[DD-r²SCANH] rhombohedral Ho(IO₃)₃ (R-3, #148) (remark: 4f levels left out): computed band gap E_g = 6.7 eV
[HSE06] rutile CoF₂: computed band gap E_g = 5.0 eV